First-principles data

When an ordered monolayer of the phosphonic acid C6H2F5O3P (R-PO(OH)2 → RPO3H* + ½ H2, R = pentafluorophenyl) on pristine Ru(0001) (grafting density 2.65 molecules/nm², 1 per simulation cell) is calculated with r2SCAN+rVV10 on rev-vdW-DF2 geometries (remark: not checked against measurements), the reaction energy per molecule (from the uncoated surface and the gas, negative if favourable) is -2.68 eV and the work function of the uncoated surface is 5.17 eV.
We ran DD-PBE0 on HSE06 geometries on a pair made of B substituting for C and Be substituting for Si in 4H-SiC (#186) (4H polytype, charge -2, spin 1/2, on the hexagonal site of Si and the quasi-cubic site of C, about Cs symmetry, nucleus: C with 3 Si at 1.84 to 1.85 Å and 1 Be at 1.85 Å, 3.11 Å from the atom with the most spin, mean of 2 alike) and found that its isotropic ¹³C hyperfine coupling a is 13.1 MHz, its axial ¹³C hyperfine coupling b (A∥ = a + 2b) is 4.05 MHz and its net spin on the atom (in its Voronoi cell) is 0.037 electrons.